Computed values

MnCo2Al (P4/mmm), neutral Co-on-Al antisite, 32-atom cell by r2SCAN meta-GGA => average DOS within approximately ±0.4 eV of the Fermi level 0.592 states/eV per atom, electron spin polarization in an energy window around E_F 20.54 %, total spin moment m_s of the cell 38.33 Bohr magnetons, largest atomic spin magnetic moment 3.046 Bohr magnetons
hP12-WB2 (P63/mmc) by vdW-DF-cx => average DOS within approximately ±0.4 eV of the Fermi level 0.264 states/eV per atom